Calculated properties

Task: estimate the HISS result for the (001) surface of Si (space group P21/m) (15.7 Å film, hydrogen-capped).
Answer: ionization energy 4.74 eV

Task: estimate the HSE06 hybrid DFT result for monoclinic MgZn5STe5 (space group Pm).
Answer: computed E_gap 1.91 eV

Q: What does HSE06 hybrid DFT give for orthorhombic Ru2In3Pb (space group Fmmm) (remark: doubtful: the cell and its end members may not have kept one structure)?
A: The mixing energy relative to RuIn2 and RuPb2 in the P4/mmm structure is 6.275 meV per atom.

Task: estimate the r2SCAN meta-GGA result for the (010) surface of Ga5AlN3Sb3 (space group Cm) (5.6 Å film).
Answer: surface formation energy 0.54 J m-2

Q: What does DFT (PBEsol) give for orthorhombic Hf2Cu2GeSiBiSb (space group I212121)?
A: The atomic volume is 18.2 Å3/atom.

Task: estimate the DFT (PBEsol) result for the (100) surface of Hf2WSi2 (space group P4/mbm) (13.2 Å film).
Answer: work function Φ 4.16 eV

Task: estimate the HSE06 hybrid DFT result for a S dopant on an O site (S_O) (site 1 of 2) in monoclinic CrO2F2 (space group P21/c) (1 in 16) (remark: doubtful: a label or description may not fit the structure that was computed).
Answer: computed maximum bandgap in the neighbourhood of the Fermi energy 2.526 eV and computed energy separation between the highest filled and lowest empty states 2.526 eV

Task: estimate the r2SCAN meta-GGA result for tetragonal VFe2Ni (space group P4/mmm) (remark: doubtful).
Answer: lattice parameter along the a axis 3.604 angstrom and unit-cell edge length c 3.578 angstrom

Q: What does DFT-LDA give for rhombohedral MgTi4S8 (space group R-3m)?
A: The density of states within about 0.4 eV of the Fermi energy is 0.442 states/eV per atom.

Task: estimate the HSEsol result for tetragonal Pt4Ni5 (100) (space group I4/mmm) (3.9 Å film) (remark: doubtful: it includes the strain energy of another functional's geometry).
Answer: surface formation energy 2.09 J m-2

Task: estimate the vdW-DF2 result for monoclinic MgMn2Cl6 (space group C2/m) (remark: not the ground state).
Answer: atomic volume 23.9 Å3/atom

Q: What does PET-OMat-S (machine-learned potential) give for monoclinic CaPdGa2Si (space group C2)?
A: The K_0 is 74 GPa.

Task: estimate the r2SCAN+SOC result for orthorhombic ordered Hg0.5Zn0.5Se0.5Te0.5 (100) (space group Pmn21) (8.5 Å film).
Answer: ionization energy 5.38 eV

Task: estimate the revTPSS result for a S dopant on a Te site (S_Te) in a sheet of WTe2 (1 in 24) (remark: doubtful).
Answer: electron affinity (EA) 3.83 eV

Task: estimate the vdW-DF-C09 result for tetragonal Co4Pt4Ni (100) (space group I4/mmm) (7.9 Å film).
Answer: net magnetization 1.08 μ_B/atom

Task: estimate the DFT (PBEsol) result for the (110) surface of PdNiCu (space group I4mm) (5.6 Å film).
Answer: density of states within about 0.2 eV of the Fermi energy 1.557 states/eV per atom, electron spin polarization in an energy window around E_F -71.96 % and max. atomic spin moment m_s 0.704 Bohr magnetons

Q: What does r2SCAN meta-GGA give for the (110) surface of Ni3ZnAl2 (space group P4/mmm) (8.1 Å film)?
A: The surface formation energy is 1.74 J m-2.

Q: What does HISS give for PdAuNiSn2 (space group P3m1)?
A: The density of states within about 0.2 eV of the Fermi energy is 0.257 states/eV per atom.

Q: What does r2SCAN+D3(BJ) give for neutral As on the Ga site (As_Ga) (site 1 of 2) in monoclinic In4Ga2PAs5 (space group Pm) (24-atom cell, from the pure elements)?
A: The formation enthalpy is 2.19 eV.

Q: What does DFT-LDA give for orthorhombic ordered Zr0.5Ti1.5N (010) (space group Amm2) (3.5 Å film) (remark: doubtful: it includes the strain energy of another functional's geometry)?
A: The surface formation energy is 2.49 J m-2.

Task: estimate the HSE06 hybrid DFT result for a freestanding sheet of SnWMoS6.
Answer: ionization energy 6.25 eV

Task: estimate the BLYP+D3 result for triclinic LiCl2 (100) (space group P-1) (7.0 Å film).
Answer: electron affinity (EA) 4.07 eV

Task: estimate the HSE06 hybrid DFT result for monoclinic Zr8CN2 (010) (space group C2/m) (3.8 Å film).
Answer: work function Φ 3.33 eV

Task: estimate the TASK result for rhombohedral SrMgZn2 (space group R-3m).
Answer: density of states within about 0.2 eV of the Fermi energy 0.433 states/eV per atom and ⟨v_F⟩ 6.416 10⁵ m/s

Q: What does PET-MAD-S 1.6 (machine-learned potential) give for monoclinic Sc5CuSe5S3 (space group Cm)?
A: The formation enthalpy is -1.83 eV/atom.

Task: estimate the r2SCAN meta-GGA result for a neutral Zr-site vacancy (V_Zr) (site 2 of 3) in triclinic Zr5C3Sn2 (space group P-1) (30-atom cell).
Answer: mean outward relaxation of the nearest neighbours around the defect 0.153 angstrom and largest atomic shift in the host crystal 0.156 angstrom

Q: What does r2SCAN meta-GGA give for rhombohedral Ti2Fe3Ge2 (space group R3m)?
A: The lattice parameter along the a axis is 4.077 angstrom and the unit-cell edge length c is 19.55 angstrom.

Q: What does MACE-MPA-0 (machine-learned potential) give for SrIrSi (space group P4/nmm) (remark: doubtful: it relaxed to a cell whose proportions differ from the given one's by over 8%)?
A: The lowest Γ-point phonon frequency excluding acoustic modes (imaginary reported as negative) is 90.72 cm⁻¹.

Q: What does HSE06 hybrid DFT give for monoclinic Cs5F4Cl (100) (space group C2/m) (12.5 Å film)?
A: The computed E_gap is 4.88 eV.

Task: estimate the r2SCAN meta-GGA result for a La dopant on a Nb site (La_Nb) in tetragonal Nb4O5 (space group P42/nmc) (1 in 16).
Answer: density of states within about 0.4 eV of the Fermi energy 0.287 states/eV per atom

Q: What does DFT-LDA give for orthorhombic In2SnTeO8 (010) (space group Cmmm) (3.5 Å film) (remark: doubtful: it includes the strain energy of another functional's geometry)?
A: The surface formation energy is 0.89 J m-2.

Q: What does DFT (PBEsol) give for rhombohedral Rh3Co4 (11-20) (space group R3m) (5.2 Å film)?
A: The surface formation energy is 2.69 J m-2.